Calculated properties

With HISS, we obtain for tetragonal yttrium dicarbide (I4/mmm, no. 139) (-1% (001) biaxial strain) a calculated Eg of 0.00 eV. In experiments on unstrained YC2 (CaC2 type (C11a), body-centred tetragonal, I4/mmm), the band gap is 0 eV (a metal, no gap).
With r2SCAN meta-GGA, we obtain for calcium pyrotantalate (Fd3̄m, no. 227) (-1.5% [111] uniaxial strain) a calculated Eg of 2.75 eV.
With RS-DDH, we obtain for KSrRhF₆ (P312, no. 149) a calculated Eg of 7.35 eV.
With HSE06 hybrid DFT, we obtain for CdBe₇S₅Se₃ (P3m1, no. 156) (biaxially strained by +1.5% in the (0001) plane, cell otherwise fixed) a calculated Eg of 3.02 eV.
With rVV10, we obtain for R-Nb2O5 (C2/m) (remark: doubtful) a calculated Eg of 2.21 eV. In experiments on Nb2O5 (phase not stated), the band gap is 3.4 eV (n-type).
Calculations on Zr5Zn (P-62m) (+1.5% shear strain between [1-100] and [11-20]) with r2SCAN meta-GGA yield a calculated Eg of 0.00 eV.
Calculations on Li2PbGeS4 (I-42m) with SOGGA11-X yield a calculated Eg of 4.78 eV. In the lab, it shows a band gap of 2.41 eV (tetragonal).
With WC, we obtain for Sc3AlN4 (Pm-3m) (-1.5% uniaxial strain along [001]) a calculated Eg of 0.25 eV.
With r2SCANh, we obtain for LaN (F-43m) a calculated Eg of 2.16 eV.
With DFT (PBEsol), we obtain for MoPt2-type VPt2 (Immm) (-2.25% biaxial strain in the (010) plane, other dimensions held) a calculated Eg of 0.00 eV.
With HSE06 hybrid DFT, we obtain for AuBiS2 (R-3m) a calculated Eg of 1.34 eV.
With PBE0, we obtain for scheelite-type yttrium orthovanadate (I4₁/a, no. 88) (uniaxially strained by +2% along [001], zero transverse strain) a calculated Eg of 5.16 eV. When unstrained YVO4 (I41/amd) is measured, the optical gap is 4.0 eV (approximate absorption edge).
With HISS, we obtain for HfPt₂Ga (P6₃/mmc, no. 194) (+0.75% (112̄0) biaxial strain) a calculated Eg of 0.00 eV.
With DFT (PBEsol), we obtain for Ag₈CuNi (Cmmm, no. 65) (+3% (001) biaxial strain) a calculated Eg of 0.00 eV.
With HSE06 hybrid DFT, we obtain for Hf₂CuNi₃Al₂ (P4̄m2, no. 115) a calculated Eg of 0.00 eV.
Calculations on SrPtZn₂Ga (Imm2, no. 44) with HSE06 hybrid DFT yield a calculated Eg of 0.00 eV.
Calculations on PdSnTe₄ (C2/m, no. 12) with r2SCAN+D3(BJ) yield a calculated Eg of 0.00 eV.
Calculations on ordered Ga₀.₆₂₅Al₀.₃₇₅N (R3m, no. 160) with HSE06 hybrid DFT yield a calculated Eg of 3.46 eV.
Calculations on ScAgSeTe (R3̄m, no. 166) (lattice parameters set to YAgSeTe values) with DFT-LDA yield a calculated Eg of 0.81 eV.
Calculations on ordered Sc₀.₆Ga₀.₄N (C2/m, no. 12) (lattice parameters set to Sc₃In₂N₅ values) with HISS yield a calculated Eg of 2.85 eV.
With PBE0, we obtain for bismuth oxyselenide (I4/mmm, no. 139) (P = 5 GPa) a calculated Eg of 1.91 eV.
With revTPSS, we obtain for In₃AsS₂ (Immm, no. 71) (lattice parameters set to Sc₃AsS₂ values) a calculated Eg of 0.00 eV.
Calculations on aluminum monoxycarbide (I4̄2d, no. 122) with HSE06 hybrid DFT yield a calculated Eg of 2.85 eV.
With evGW0@r2SCAN, we obtain for YInGa₂N₄ (I4̄, no. 82) a calculated Eg of 2.32 eV.
Calculations on ZnPtH₆ (R3̄, no. 148) with r2SCAN meta-GGA yield a calculated Eg of 0.50 eV.
Calculations on cinnabar (mercuric sulfide) (P3₂21, no. 154) (+1.6% (112̄0) biaxial strain) with PBEsol+D3 yield a calculated Eg of 0.51 eV. As measured, unstrained HgS (P3121) has a band gap of 2.0 eV (red form).
With HISS, we obtain for Ba₄MgAl (P4/mmm, no. 123) (lattice parameters set to Ba₄MgIn values) a calculated Eg of 0.00 eV.
Calculations on Ga₂At₃ (I4₁/amd, no. 141) (-0.75% (110) biaxial strain) with DFT (PBEsol) yield a calculated Eg of 0.00 eV.
With HSE06 hybrid DFT, we obtain for ordered Sn₀.₂₅Si₀.₇₅ (P4̄m2, no. 115) (P = 0.5 GPa) a calculated Eg of 0.75 eV.
With r2SCAN meta-GGA, we obtain for ordered Cd₀.₈Hg₀.₂Se (R3m, no. 160) (P = 2 GPa) a calculated Eg of 0.55 eV.
With HSE03, we obtain for Zr3Se2Te4 (P-3m1) a calculated Eg of 0.00 eV.
With TPSS, we obtain for GeHgSe₂ (R3m, no. 160) (lattice parameters set to SnHgSe₂ values) a calculated Eg of 0.25 eV.